Q: What does HSE12 give for ordered Cs0.25Rb0.75MgP (space group I4mm) (remark: doubtful: it includes the strain energy of another functional's geometry)?
A: The energy relative to the composition-weighted average of CsMgP and RbMgP in their P4/nmm forms is 3.282 meV per atom.